DFT results

[Al(H3SiO4)(H2O)5]²⁺(aq), octahedral, singlet, ligand bound by 1 O, protonated at O ×3; ligand, in any protonation state: silicate
functional: ωB97M-V/SMD//B3LYP-D4 with no outer waters
Al–O(ligand) WBI: 0.53
lowest Al–O(H2O) WBI: 0.35
highest WBI among the Al–H2O bonds: 0.36

aqueous [Al(HO2)2(H2O)4]⁺, octahedral, singlet, ligand bound by 2 O, protonated at O ×2; ligand, in any protonation state: peroxide
functional: ωB97M-V/SMD//B3LYP-D4 with no outer waters
Al–O(ligand) WBI: 0.50
Wiberg bond order between Al and coordinated water: 0.34